We ran HSE06 on Pd_Hf in monoclinic HfO2 (μ_tot(q = -1) = 1 μB, μ_tot(q = -2) = 0 μB, q = -2 in a metastable atomic configuration) (remark: a lower electronic state was found; the host also self-traps holes; such barriers missed their lab check, and real ones can be far lower) and found that its classical h⁺ capture barrier (CCD curve crossing, q_initial = -2) is 1.42 eV and its activation barrier for capture of a hole at charge -2, Marcus model is 1.18 eV.